Computed values

Within ωB97M-V//r²SCAN+rVV10, the reaction [C2H3O2]* + HfCp2Me2 → Me* + [C2H3O2]Hf(C5H5)2Me (HfCp2Me2 = bis(cyclopentadienyl)dimethylhafnium) at a full inhibitor layer of acetic acid (bound by AcOH + OH* → C2H3O2* + H2O; 3.4 per nm²), less one molecule per cell, on amorphous SiO2 with 4.1 OH/nm² (1.45 nm² cell) (remark: not checked against measurements; from a constrained structure, not a true saddle; one patch of a glass that a learned potential made; the slab has a lower form; the true top may be higher) is found to have a ΔE_TS (vs. separated reactants) of 0.90 eV and an activation barrier from the adsorbed state of 1.78 eV.
The reaction N-H* + MoCl5 → N-MoCl4* + HCl at a full inhibitor layer of 1,2-ethanedithiol (bound by ethanedithiol + NH2* → C2H5S2* + NH3; 3.4 per nm²), less one molecule per cell, on amorphous Si3N4 with surface densities of 4.3 NH2 and 4.3 NH per nm² (1.16 nm² cell) was studied in optB88-vdW//r²SCAN+rVV10 (remark: not checked against measurements; an unconfirmed saddle; its edge-sharing tetrahedra may be unusually reactive; one patch of a glass that a learned potential made; the reference layer relaxed to a lower form; the slab has a lower form), where its ΔE_TS (vs. separated reactants) equals -0.19 eV, its activation barrier from the adsorbed state equals 1.23 eV and its inhibitor-induced shift in transition-state energy (inhibited minus uninhibited surface, each at its best site) equals 0.83 eV.
The reaction Mo(CO)6 → Mo(CO)5* + CO* at a full inhibitor layer of benzotriazole (bound by benzotriazole → C6H5N3*; 2.0 per nm²) on bare W(110) (1.48 nm² cell) was studied in r²SCAN+rVV10 (remark: not checked against measurements; from a constrained structure, not a true saddle), where its ΔE_TS (vs. separated reactants) equals -1.18 eV and its inhibitor-induced shift in transition-state energy (inhibited minus uninhibited surface, each at its best site) equals 4.42 eV.
The reaction Ta(NMe2)5 → C10H29N5Ta* + H* (by C-H scission; Ta(NMe2)5 = pentakis(dimethylamido)tantalum) at a full inhibitor layer of (dimethylamino)trimethylsilane (bound by SiMe3(NMe2) → SiC5H14N* + ½ H2; 1.9 per nm²) on Ru(0001) (clean surface) (1.57 nm² cell) was studied in r²SCAN+rVV10 (remark: not checked against measurements; an unconfirmed saddle; the inhibitors move aside, over an unknown barrier), where its ΔE_TS (vs. separated reactants) equals -0.01 eV, its activation barrier from the adsorbed state equals 0.63 eV and its inhibitor-induced shift in transition-state energy (inhibited minus uninhibited surface, each at its best site) equals 2.13 eV.
Within optB88-vdW//r²SCAN+rVV10, the reaction [C4H10O3P]H* + HfCl4 → [C4H10O3P]HfCl3* + HCl at a full inhibitor layer of butylphosphonic acid (bound by BuPO3H2 + OH* → PC4H10O3* + H2O; 3.3 per nm²) on amorphous HfO2 with 6.7 OH per nm² (1.19 nm² cell) (remark: not checked against measurements; an unconfirmed saddle; one patch of a glass that a learned potential made) is found to have a ΔE_TS (vs. separated reactants) of -0.77 eV and an activation barrier from the adsorbed state of 0.49 eV.
Within HSE06-D3(BJ)//r²SCAN+rVV10, the reaction O-H* + MoCl5 → O-MoCl4* + HCl at a full inhibitor layer of butyl(dimethylamino)dimethylsilane (bound by SiMe2(nBu)(NMe2) + H* → SiC6H15* + C2H7N; 2.7 per nm²), less one molecule per cell, on amorphous Al2O3 with 7.2 OH/nm² (1.11 nm² cell) (remark: not checked against measurements; an unconfirmed saddle; one patch of a glass that a learned potential made; the reference layer relaxed to a lower form; the slab has a lower form) is found to have a ΔE_TS (vs. separated reactants) of -0.21 eV, an activation barrier from the adsorbed state of 1.11 eV and an inhibitor-induced shift in transition-state energy (inhibited minus uninhibited surface, each at its best site) of 1.24 eV.